1. amorphous Al2O3 with 7.2 OH per nm², reaction [C6H4N3]* + Mo(CO)6 → [C6H4N3]Mo(CO)5* + CO at a full inhibitor layer of benzotriazole (bound by benzotriazole + OH* → C6H4N3* + H2O; 3.6 per nm²), less one molecule per cell,, 1.11 nm² cell, gas at 10 Pa: transition-state theory on r2SCAN+rVV10 (remark: not checked against measurements; an unconfirmed saddle; one patch of a glass that a learned potential made; the slab has a lower form; with estimated vibrations) activation energy for reaction out of the adsorbed state from the Arrhenius equation at 250 °C 1.39 eV, log10 of the pre-exponential factor for the reaction from the adsorbed state in s⁻¹ at 250 °C 12.4, common logarithm of the forward reaction rate coefficient (per second, from the adsorbed state) at 250 °C -1.1, base-10 logarithm of the reverse rate coefficient in s⁻¹ at 250 °C 4.7, log10 γ (γ = reaction probability per collision) at 250 °C -11.6
2. Ru (0001), bare, reaction Ru(EtCp)2 → C14H17Ru* + H* (by C-H scission; Ru(EtCp)2 = bis(ethylcyclopentadienyl)ruthenium) at a full inhibitor layer of thiophene (bound by thiophene → C4H4S*; 2.5 per nm²), less one molecule per cell,, 1.57 nm² cell, gas at 10 Pa: transition-state theory on optB88-vdW//r2SCAN+rVV10 (remark: not checked against measurements; an unconfirmed saddle; with estimated vibrations) activation energy for reaction out of the adsorbed state from the Arrhenius equation at 250 °C 0.65 eV, common logarithm of the forward reaction rate coefficient (per second, from the adsorbed state) at 250 °C 6.5, base-10 logarithm of the reverse rate coefficient in s⁻¹ at 250 °C 10.0, log10 γ (γ = reaction probability per collision) at 250 °C -0.5
3. W (110), bare, reaction MoCl5 → MoCl4* + Cl* at a full inhibitor layer of acetylacetone (enol) (bound by Hacac → C5H7O2* + ½ H2; 2.7 per nm²), less one molecule per cell,, 1.48 nm² cell, gas at 10 Pa: transition-state theory on r2SCAN+rVV10 (remark: not checked against measurements; from a constrained structure, not a true saddle; other bonds change too; with estimated vibrations) activation energy for reaction out of the adsorbed state from the Arrhenius equation at 400 °C 0.44 eV, log10 of the pre-exponential factor for the reaction from the adsorbed state in s⁻¹ at 400 °C 13.2, common logarithm of the forward reaction rate coefficient (per second, from the adsorbed state) at 400 °C 9.9, base-10 logarithm of the reverse rate coefficient in s⁻¹ at 400 °C 10.4, log10 of the forward rate per site in s⁻¹ at 400 °C, ignoring the reverse reaction 4.1
4. amorphous TiO2 with 4.1 OH per nm², reaction O-H* + HfI4 → O-HfI3* + HI, 1.46 nm² cell, gas at 10 Pa: transition-state theory on optB88-vdW//r2SCAN+rVV10 (remark: r2SCAN+rVV10 missed its lab check on sticking probabilities; one patch of a glass that a learned potential made) activation energy for reaction out of the adsorbed state from the Arrhenius equation at 250 °C 0.40 eV, common logarithm of the forward reaction rate coefficient (per second, from the adsorbed state) at 250 °C 9.1, base-10 logarithm of the reverse rate coefficient in s⁻¹ at 250 °C 10.6, log10 γ (γ = reaction probability per collision) at 250 °C 0.0
5. hexagonal La2O3(0001) surface with a hydroxyl density of 10.0 OH/nm², reaction OH* + aniline → NHPh* + H2O, 1.20 nm² cell, gas at 10 Pa: transition-state theory on rev-vdW-DF2//r2SCAN+rVV10 (remark: this method missed its lab check on sticking probabilities; includes a rearrangement of the surface; the slab has a lower form; the surface has many forms, and lower ones may exist) activation energy for reaction out of the adsorbed state from the Arrhenius equation at 250 °C 0.23 eV, common logarithm of the forward reaction rate coefficient (per second, from the adsorbed state) at 250 °C 10.4
6. methylated a-SiO2 representing SiOCH, with surface densities of 2.8 nm⁻² for Si-CH3 and 1.4 nm⁻² for OH, reaction O-H* + SiH3Me → O-SiH2Me* + H2 (SiH3Me = methylsilane), 1.45 nm² cell, gas at 10 Pa: transition-state theory on HSE06-D3(BJ)//r2SCAN+rVV10 (remark: r2SCAN+rVV10 missed its lab check on sticking probabilities; one patch of a glass that a learned potential made; the slab may have a lower form) activation energy for reaction out of the adsorbed state from the Arrhenius equation at 250 °C 1.58 eV, common logarithm of the forward reaction rate coefficient (per second, from the adsorbed state) at 250 °C -4.0, base-10 logarithm of the reverse rate coefficient in s⁻¹ at 250 °C -12.8, log10 γ (γ = reaction probability per collision) at 250 °C -15.0
7. a-HfO2 slab with 6.7 surface OH per nm², reaction O-H* + RuCpEt(CO)2 → O-RuEt(CO)2* + CpH (RuCpEt(CO)2 = dicarbonyl(cyclopentadienyl)(ethyl)ruthenium), 1.19 nm² cell, gas at 10 Pa: transition-state theory on ωB97M-V//r2SCAN+rVV10 (remark: r2SCAN+rVV10 missed its lab check on sticking probabilities; a higher saddle may lie on the way; one patch of a glass that a learned potential made) activation energy for reaction out of the adsorbed state from the Arrhenius equation at 250 °C 1.64 eV, common logarithm of the forward reaction rate coefficient (per second, from the adsorbed state) at 250 °C -3.4, base-10 logarithm of the reverse rate coefficient in s⁻¹ at 250 °C 5.0, log10 γ (γ = reaction probability per collision) at 250 °C -12.1
8. bare Mo(110), reaction Mo(CO)6 → Mo(CO)5* + CO* at a full inhibitor layer of butanal (bound by butanal → C4H7O* + ½ H2; 5.9 per nm²), less one molecule per cell,, 1.54 nm² cell, gas at 10 Pa: transition-state theory on optB88-vdW//r2SCAN+rVV10 (remark: not checked against measurements; with estimated vibrations) activation energy for reaction out of the adsorbed state from the Arrhenius equation at 250 °C 1.73 eV, common logarithm of the forward reaction rate coefficient (per second, from the adsorbed state) at 250 °C -7.7, base-10 logarithm of the reverse rate coefficient in s⁻¹ at 250 °C -6.0, log10 γ (γ = reaction probability per collision) at 250 °C -19.9
9. NH2/NH-terminated amorphous Si3N4 (4.3 NH2/nm², 4.3 NH/nm²), reaction N-H* + Ge2H6 → N-GeH3* + GeH4, 1.16 nm² cell, gas at 10 Pa: transition-state theory on HSE06-D3(BJ)//r2SCAN+rVV10 (remark: r2SCAN+rVV10 missed its lab check on sticking probabilities; its edge-sharing tetrahedra may be unusually reactive; one patch of a glass that a learned potential made; the slab has a lower form) activation energy for reaction out of the adsorbed state from the Arrhenius equation at 250 °C 1.41 eV, common logarithm of the forward reaction rate coefficient (per second, from the adsorbed state) at 250 °C -1.3, base-10 logarithm of the reverse rate coefficient in s⁻¹ at 250 °C 0.1, log10 γ (γ = reaction probability per collision) at 250 °C -12.1
10. bare TiN(100) surface, reaction Ru(EtCp)2 → C14H17Ru* + H* (by C-H scission, on the surface's metal atoms; Ru(EtCp)2 = bis(ethylcyclopentadienyl)ruthenium) at a full inhibitor layer of N,N-dimethylaniline (bound by PhNMe2 → C8H10N* + ½ H2; 2.2 per nm²), 1.78 nm² cell, gas at 10 Pa: transition-state theory on rev-vdW-DF2//r2SCAN+rVV10 (remark: not checked against measurements; a higher saddle may lie on the way; its electronic state is in doubt; with estimated vibrations) activation energy for reaction out of the adsorbed state from the Arrhenius equation at 250 °C 3.09 eV, common logarithm of the forward reaction rate coefficient (per second, from the adsorbed state) at 250 °C -16.3
11. Cu (100), bare, reaction HfCl4 → HfCl3* + Cl* at a full inhibitor layer of (dimethylamino)trimethylsilane (bound by SiMe3(NMe2) → SiC5H14N* + ½ H2; 2.0 per nm²), less one molecule per cell,, 1.01 nm² cell, gas at 10 Pa: transition-state theory on r2SCAN+rVV10 (remark: not checked against measurements; with estimated vibrations) activation energy for reaction out of the adsorbed state from the Arrhenius equation at 250 °C 0.40 eV, log10 of the pre-exponential factor for the reaction from the adsorbed state in s⁻¹ at 250 °C 13.1, common logarithm of the forward reaction rate coefficient (per second, from the adsorbed state) at 250 °C 9.3, base-10 logarithm of the reverse rate coefficient in s⁻¹ at 250 °C 12.0, log10 of the forward rate per site in s⁻¹ at 250 °C, ignoring the reverse reaction 4.1
12. amorphous WO3 with 4.1 OH/nm² (model of the native oxide on W), reaction O-H* + Ru(EtCp)2 → O-Ru(EtCp)* + EtCpH (Ru(EtCp)2 = bis(ethylcyclopentadienyl)ruthenium), 1.46 nm² cell, gas at 10 Pa: transition-state theory on optB88-vdW//r2SCAN+rVV10 (remark: r2SCAN+rVV10 missed its lab check on sticking probabilities; a lower path may exist; one patch of a glass that a learned potential made) activation energy for reaction out of the adsorbed state from the Arrhenius equation at 250 °C 0.95 eV, common logarithm of the forward reaction rate coefficient (per second, from the adsorbed state) at 250 °C 3.7, base-10 logarithm of the reverse rate coefficient in s⁻¹ at 250 °C 11.0, log10 γ (γ = reaction probability per collision) at 250 °C -5.6